DFT results

formula; symmetry; system; method; remark; surface energy γ [J/m2]; measured
(110) MnFeNi2 surface; P4/mmm, no. 123; 3.7 Å thick layer; PBEsol; doubtful: it includes the strain energy of another functional's geometry; 2.8; -
(10-10) hexagonal close-packed aluminium surface; -; 4.9 Å thick layer; MS2; doubtful: it includes the strain energy of another functional's geometry; 0.9; Al (Fm-3m): mean surface energy = 1.14 J/m² (at 23-32% of melting temperature, possibly oxidized surface, void annealing)
AlN; Fm-3m; (110) surface, 7.2 Å film; PET-OMat-S (machine-learned potential); -; 3.1; -
(010) Sc2TiSiO7 surface; Cm, no. 8; 8.7 Å thick layer; r2SCAN; -; 1.4; -
(11-20) CuPt-ordered InAlP2 surface; R3m, no. 160; 6.0 Å thick layer; PET-MAD-S 1.6 (machine-learned potential); -; 0.9; -
low cristobalite (silicon dioxide); -; (001) facet, 21.1 Å thick layer; PBEsol; -; 2.0; SiO2 (amorphous): mean surface energy = 0.26 J/m² (296 K, total surface energy, anhydrous, heat of solution)
(010) TiPdSi2 surface; Pmc21, no. 26; 4.8 Å thick layer; PET-OMat-S (machine-learned potential); -; 1.3; -
(100) PtNiGeSi surface; Pmn21, no. 31; 3.6 Å thick layer; r2SCAN; doubtful: it includes the strain energy of another functional's geometry; 1.2; -
HfTiO4; P21/m; (010) surface, 7.3 Å film; PBE; -; 0.5; -
Al3PAsSb; Imm2; (010) surface, 8.2 Å film; PBEsol; doubtful: it includes the strain energy of another functional's geometry; 0.7; -
(110) indium(II) telluride surface; Fm-3m, no. 225; 6.7 Å thick layer; PET-OMat-S (machine-learned potential); -; 0.3; -
TiWRh2; P4/mmm; (110) surface, 3.9 Å film; PBE; -; 2.3; -
(100) KAgTe surface; P4/nmm, no. 129; 11.8 Å thick layer; PET-OMAD-S (machine-learned potential); -; 0.3; -
(001) cubic CsO4Cl surface; -; 16.2 Å thick layer; r2SCAN; -; 0.1; -
(100) Hg2ZnSeTe2 surface; I-4m2, no. 119; 4.5 Å thick layer; LDA; doubtful: it includes the strain energy of another functional's geometry; 0.3; -
(100) tetragonal diiron arsenide surface; -; 3.7 Å thick layer; MACE-MPA-0 (machine-learned potential); -; 1.1; -
(11-20) HfTiVN3 surface; P3m1, no. 156; 9.2 Å thick layer; r2SCAN+rVV10; doubtful: it includes the strain energy of another functional's geometry; 2.8; -
WMoSi4; P4/mmm; (110) surface, 4.5 Å film; PBEsol; -; 2.4; -
(110) WCuAl4 surface; Cmme, no. 67; 9.0 Å thick layer; r2SCAN+SOC; doubtful: it includes the strain energy of another functional's geometry; 1.5; -
(100) Ga4AlP5 surface; I-4, no. 82; 13.1 Å thick layer; PBE; -; 1.1; -
(110) zinc-blende aluminium phosphide surface; -; 3.9 Å thick layer; PBEsol; -; 0.8; -
TaWMoP3; P3m1; (11-20) surface, 4.8 Å film; r2SCAN; doubtful: it includes the strain energy of another functional's geometry; 2.3; -
(110) VNiSi surface; F-43m, no. 216; 3.9 Å thick layer; PET-OMat-S (machine-learned potential); -; 2.0; -
(010) Cd3ZnSe2Te2 surface; Cm, no. 8; 4.4 Å thick layer; rSCAN; doubtful: it includes the strain energy of another functional's geometry; 0.2; -
(100) CaPd2P2 surface; I4/mmm, no. 139; 4.1 Å thick layer; PBEsol; -; 1.0; -
(0001) trigonal tellurium surface; -; 21.8 Å thick layer; PBE; doubtful: it includes the strain energy of another functional's geometry; 0.4; -
(100) In4GaP2As3 surface; Imm2, no. 44; 8.5 Å thick layer; PBE; -; 0.5; -
(001) rock-salt scandium mononitride surface; Fm-3m, no. 225; 11.3 Å thick layer; PBE; -; 1.2; -
θ-TaN; P-6m2; (11-20) surface, 10.2 Å film; SevenNet-0 (machine-learned potential); -; 2.0; -
Li2AuGa; F-43m; (110) surface, 6.5 Å film; LDA; doubtful: it includes the strain energy of another functional's geometry; 1.2; -
(101) Re2B surface; I4/mcm, no. 140; 7.0 Å thick layer; PET-OMAD-S (machine-learned potential); -; 3.4; -
(010) GaBO2S surface; Ima2, no. 46; 13.5 Å thick layer; PBEsol; -; 0.5; -